[r2SCAN] Mg₁₅Sr₂Li₂ (space group R3̄m), (101̄1) face: WF = 3.41 eV
[r2SCAN] A15 V₃Sb, (310) face: WF = 4.02 eV